Task: estimate the r²SCAN+rVV10 result for Fr6H5I [C2/m, monoclinic].
Answer: number of 1s electrons per hydrogen atom in filled states 1.6, barycentre of the filled part of the H 1s band referenced to the valence band edge E_v -0.41 eV, number of 5p electrons per iodine atom in filled states 5.7 and barycentre of the filled part of the I 5p band referenced to the valence band edge E_v -2.08 eV

Q: What does r²SCAN give for CaY2Sn2 [P4/mbm, tetragonal]?
A: The number of 4d electrons per yttrium atom in filled states is 2.1, the centroid of the occupied Y 4d PDOS (E_F = 0) is -1.60 eV, the number of 5s electrons per tin atom in filled states is 1.4, the centroid of the occupied Sn 5s PDOS (E_F = 0) is -7.60 eV, the number of 5p electrons per tin atom in filled states is 3.3 and the centroid of the occupied Sn 5p PDOS (E_F = 0) is -2.26 eV.

Q: What does r²SCAN+rVV10 give for EuGdAgTe3 [P21/m, monoclinic]?
A: The number of 4d electrons per silver atom in filled states is 9.9, the centroid of the occupied Ag 4d PDOS (E_F = 0) is -5.05 eV, the number of 5d electrons per europium atom in filled states is 1.5, the number of 4f electrons per europium atom in filled states is 6.9, the centroid of the occupied Eu 4f PDOS (E_F = 0) is -0.11 eV and the number of 5d electrons per gadolinium atom in filled states is 2.0.

Q: What does r²SCAN+U give for Cs2U3PuO12 [R-3m, rhombohedral]?
A: The number of 6d electrons per plutonium atom in filled states is 1.3, the barycentre of the filled part of the Pu 6d band referenced to the valence band edge E_v is -3.47 eV, the number of 5f electrons per plutonium atom in filled states is 4.7, the barycentre of the filled part of the Pu 5f band referenced to the valence band edge E_v is -1.30 eV, the number of 2p electrons per oxygen atom in filled states is 4.6 and the barycentre of the filled part of the O 2p band referenced to the valence band edge E_v is -2.59 eV.

Task: estimate the r²SCAN result for NiRh3Pt4 [I4/mmm, tetragonal].
Answer: number of 3d electrons per nickel atom in filled states 8.7, centroid of the occupied Ni 3d PDOS (E_F = 0) -2.11 eV, number of 4d electrons per rhodium atom in filled states 8.2, centroid of the occupied Rh 4d PDOS (E_F = 0) -2.79 eV, number of 5d electrons per platinum atom in filled states 8.9 and centroid of the occupied Pt 5d PDOS (E_F = 0) -3.80 eV

Q: What does r²SCAN give for Sc2Pd2Ag [C2/c, monoclinic]?
A: The number of 3d electrons per scandium atom in filled states is 1.7, the centroid of the occupied Sc 3d PDOS (E_F = 0) is -2.25 eV, the number of 4d electrons per palladium atom in filled states is 9.3, the centroid of the occupied Pd 4d PDOS (E_F = 0) is -3.47 eV, the number of 4d electrons per silver atom in filled states is 9.7 and the centroid of the occupied Ag 4d PDOS (E_F = 0) is -5.48 eV.

Task: estimate the r²SCAN+U result for Li5Cr2V5O12 [P1, triclinic].
Answer: number of 3d electrons per chromium atom in filled states 4.2, barycentre of the filled part of the Cr 3d band referenced to the valence band edge E_v -3.65 eV, number of 3d electrons per vanadium atom in filled states 3.3, barycentre of the filled part of the V 3d band referenced to the valence band edge E_v -2.25 eV, number of 2p electrons per oxygen atom in filled states 5.1 and barycentre of the filled part of the O 2p band referenced to the valence band edge E_v -4.92 eV

Task: estimate the r²SCAN result for Y2Pt2Ga [Immm].
Answer: number of 4p electrons per gallium atom in filled states 2.5 and centroid of the occupied Ga 4p PDOS (E_F = 0) -2.90 eV

Task: estimate the r²SCAN result for Ag5Zn6Ga [Immm, orthorhombic].
Answer: number of 4p electrons per gallium atom in filled states 3.3 and centroid of the occupied Ga 4p PDOS (E_F = 0) -3.86 eV

Q: What does r²SCAN+rVV10 give for Cs4TlCa3Br12 [Im-3m, cubic]?
A: The number of 5p electrons per cesium atom in filled states is 6.0, the barycentre of the filled part of the Cs 5p band referenced to the valence band edge E_v is -7.89 eV, the number of 6s electrons per thallium atom in filled states is 1.5, the barycentre of the filled part of the Tl 6s band referenced to the valence band edge E_v is -4.83 eV, the number of 6p electrons per thallium atom in filled states is 1.2 and the number of 4p electrons per bromine atom in filled states is 5.7.

Task: estimate the r²SCAN+rVV10 result for wurtzite InP [P63mc].
Answer: number of 5s electrons per indium atom in filled states 1.0, barycentre of the filled part of the In 5s band referenced to the valence band edge E_v -6.09 eV, number of 5p electrons per indium atom in filled states 1.7, number of 3p electrons per phosphorus atom in filled states 3.9 and barycentre of the filled part of the P 3p band referenced to the valence band edge E_v -2.60 eV

Task: estimate the r²SCAN result for YNiCu4 [P-6m2].
Answer: number of 4d electrons per yttrium atom in filled states 2.3, centroid of the occupied Y 4d PDOS (E_F = 0) -2.82 eV, number of 3d electrons per nickel atom in filled states 8.9, centroid of the occupied Ni 3d PDOS (E_F = 0) -1.66 eV, number of 3d electrons per copper atom in filled states 9.7 and centroid of the occupied Cu 3d PDOS (E_F = 0) -3.26 eV

Task: estimate the r²SCAN result for Sr3AuSn3 [C2/m, monoclinic].
Answer: number of 5d electrons per gold atom in filled states 9.7, centroid of the occupied Au 5d PDOS (E_F = 0) -4.53 eV, number of 5s electrons per tin atom in filled states 1.6, centroid of the occupied Sn 5s PDOS (E_F = 0) -7.20 eV, number of 5p electrons per tin atom in filled states 3.6 and centroid of the occupied Sn 5p PDOS (E_F = 0) -1.91 eV

Task: estimate the r²SCAN+rVV10 result for Rb4P2S6 [P21/c, monoclinic].
Answer: number of 4p electrons per rubidium atom in filled states 6.0, barycentre of the filled part of the Rb 4p band referenced to the valence band edge E_v -10.06 eV, number of 3p electrons per phosphorus atom in filled states 2.9, number of 3p electrons per sulfur atom in filled states 4.8 and barycentre of the filled part of the S 3p band referenced to the valence band edge E_v -1.66 eV

Q: What does r²SCAN give for Na2PdNpO6 [R-3, rhombohedral]?
A: The number of 4d electrons per palladium atom in filled states is 7.8, the barycentre of the filled part of the Pd 4d band referenced to the valence band edge E_v is -3.78 eV, the number of 6d electrons per neptunium atom in filled states is 1.7, the barycentre of the filled part of the Np 6d band referenced to the valence band edge E_v is -3.59 eV, the number of 5f electrons per neptunium atom in filled states is 3.7 and the barycentre of the filled part of the Np 5f band referenced to the valence band edge E_v is -1.63 eV.

Q: What does r²SCAN give for CaYMg14 [P4/mmm, tetragonal]?
A: The number of 4d electrons per yttrium atom in filled states is 3.2 and the centroid of the occupied Y 4d PDOS (E_F = 0) is -1.23 eV.